formula; case; functional; remark; TS energy shift, covered minus clean surface, gas-referenced [eV]
Rh(hfac)(CO)2* → Rh(hfac)(CO)* + CO* on Rh(211) + 5.6 Al/nm²; 1.78 nm² cell, hfac: hexafluoroacetylacetonate; rev-vdW-DF2; "this method missed its lab check on clean surfaces' barriers; it binds differently on the clean surface"; -1.44
reaction Si2H6* → 2 SiH3* on Si-terminated Mo3Si(110) precovered with 8.9 Si per nm²; 1.35 nm² cell; RPBE//rev-vdW-DF2; "it binds differently on the clean surface; the clean surface's value is doubtful"; 1.78
the reaction SiH3Cl* → SiH3* + Cl* on Co/Si-terminated CoSi(100) precovered with 3.4 CO per nm²; 1.17 nm² cell; optB88-vdW//rev-vdW-DF2; "the same calculation in rev-vdW-DF2 missed its lab check on clean surfaces' barriers; the barrier may be too high, as the path starts above the reactants' lowest state; the clean surface's value is doubtful"; 0.03
reaction Mo(PhEt)2* → Mo(cyclo[C(CHCH3)CHCHCHCHCH])(PhEt)* + H* on Mo(321) precovered with 9.0 NH per nm²; 1.67 nm² cell, PhEt: ethylbenzene; optB88-vdW//rev-vdW-DF2; "the same calculation in rev-vdW-DF2 missed its lab check on clean surfaces' barriers; the layer rearranges into a higher form than its reference, and a lower one may exist; the search may have missed a lower arrangement of the layer; it binds differently on the clean surface"; 5.85
reaction H2O2* → 2 OH* on Ir(111) precovered with 1.9 (EtCp) per nm²; 1.61 nm² cell; rev-vdW-DF2; "this method missed its lab check on clean surfaces' barriers; it binds differently on the clean surface; the clean surface's cell may differ in width"; -0.11
reaction Ru(acac)2(CO)2* + O* → Ru(CH3C(O)CHC(CH2)O)(acac)(CO)2* + OH* on Ru(0001) precovered with 5.0 O per nm²; 1.59 nm² cell, acac: acetylacetonate; r2SCAN+rVV10//rev-vdW-DF2; "the same calculation in rev-vdW-DF2 missed its lab check on clean surfaces' barriers; the clean surface's cell may differ in width"; 0.73
reaction Ni(iPr-dad)2* → Ni(CH3CH(CH3)NCHCHNC(CH3)CH3)(iPr-dad)* + H* on Ni/Si-terminated NiSi(111) precovered with 3.9 Cl per nm²; 1.54 nm² cell, iPr-dad: 1,4-diisopropyl-1,4-diazabutadiene; optB88-vdW//rev-vdW-DF2; "the same calculation in rev-vdW-DF2 missed its lab check on clean surfaces' barriers; the layer rearranges into a higher form than its reference, and a lower one may exist; the search may have missed a lower arrangement of the layer; it binds differently on the clean surface"; 0.41
reaction Cu(P(CH3)3)(acac)* → Cu(CH3C(O)CHC(CH2)O)(P(CH3)3)* + H* on Al-terminated θ-CuAl2(001) precovered with 1.6 acac per nm²; 1.83 nm² cell, acac: acetylacetonate; RPBE//rev-vdW-DF2; the surface itself rearranges; 0.72
the reaction SiH2I2* → SiH2I* + I* on Si-terminated TaSi2(10-12) precovered with 6.5 I per nm²; 1.53 nm² cell; optB88-vdW//rev-vdW-DF2; "the same calculation in rev-vdW-DF2 missed its lab check on clean surfaces' barriers; the barrier may be far too high, as the path may not begin at the reactant's lowest pose; the layer rearranges into a higher form than its reference, and a lower one may exist; the search may have missed a lower arrangement of the layer; it binds differently on the clean surface"; 2.66
the reaction Co(EtCp)2* → Co(cyclo[C(CHCH3)CHCHCHCH])(EtCp)* + H* on Si-terminated CoSi2(111) precovered with 16.1 Si per nm²; 1.49 nm² cell; rev-vdW-DF2; "this method missed its lab check on clean surfaces' barriers; it binds differently on the clean surface"; 0.08
the reaction SiH3Cl* → SiH2Cl* + H* on Si-terminated IrSi(011) (axes b < a < c) precovered with 8.9 Cl per nm²; 1.57 nm² cell; RPBE//rev-vdW-DF2; "the saddle has no imaginary mode on a rigid slab; DFT didn't follow the whole path"; 1.49
the reaction RuCl2(CO)3* + H* → RuCl(CO)3* + HCl* on Al-terminated RuAl(100) precovered with 13.0 H per nm²; 1.07 nm² cell; rev-vdW-DF2; "this method missed its lab check on clean surfaces' barriers; only an estimate, as no saddle converged; the clean surface's value is doubtful"; 0.05